First-principles data

OFR2 predicts that YScCTe (P6₃mc) has a volume of 19.9 Å³ per atom.

PBEsol gives TaRu₂In (Fm3̄m) a volume of 15.6 Å³ per atom.